Computed values

formula & space group & system & functional & result \\
\hline
NaSr4SiS4 & P-4b2, no. 117 & spin polarization neglected & DFT-r2SCAN & calculated density 3.25 g cm⁻³; energy of cohesion 4.41 eV/atom \\
In5Os(BO3)6 & P-3, no. 147 & - & DFT-r2SCAN & calculated density 6.00 g cm⁻³; decomposition energy (negative if stable) 48 meV/atom; energy of cohesion 5.76 eV/atom \\
Fe3Al13 & R3c, no. 161 & - & DFT-r2SCAN & calculated density 3.77 g cm⁻³; decomposition energy (negative if stable) 15 meV/atom; energy of cohesion 3.95 eV/atom; density of states at the Fermi energy 0.42 per eV per atom \\
MnCoSb2 & P-3m1, no. 164 & - & DFT-r2SCAN & calculated density 7.81 g cm⁻³; decomposition energy (negative if stable) 8 meV/atom; energy of cohesion 3.44 eV/atom; density of states at the Fermi energy 0.32 per eV per atom \\
Ba2NiNbO6 & R-3m & - & r2SCAN+U & calculated density 6.56 g cm⁻³; decomposition energy (negative if stable) 63 meV/atom; density of states at the Fermi energy 0.26 per eV per atom \\
Ca3GeSe2S2 & Cc & - & DFT-r2SCAN & calculated density 3.50 g cm⁻³; decomposition energy (negative if stable) 39 meV/atom; energy of cohesion 4.47 eV/atom \\
K2Pd & Fm-3m, no. 225 & - & r2SCAN+rVV10 & calculated density 2.72 g cm⁻³; energy of cohesion 1.95 eV/atom \\
MoSb2S & P21/m, no. 11 & - & DFT-r2SCAN & calculated density 6.27 g cm⁻³; decomposition energy (negative if stable) 71 meV/atom; energy of cohesion 3.75 eV/atom; density of states at the Fermi energy 0.23 per eV per atom \\
Cu2Au7 & P-31m, no. 162 & - & DFT-r2SCAN & calculated density 16.96 g cm⁻³; decomposition energy (negative if stable) 27 meV/atom; energy of cohesion 3.53 eV/atom; density of states at the Fermi energy 0.27 per eV per atom \\
Li10Mg9Ta4O24 & P1, no. 1 & - & DFT-r2SCAN & calculated density 5.22 g cm⁻³; decomposition energy (negative if stable) 15 meV/atom; energy of cohesion 5.63 eV/atom \\
Ag2Hg2SiSeS4 & P1 & - & DFT-r2SCAN & calculated density 5.97 g cm⁻³; decomposition energy (negative if stable) 44 meV/atom; energy of cohesion 2.91 eV/atom \\
Th(CN2)2 & R-3, no. 148 & - & DFT-r2SCAN & calculated density 3.59 g cm⁻³; decomposition energy (negative if stable) 122 meV/atom; energy of cohesion 6.42 eV/atom \\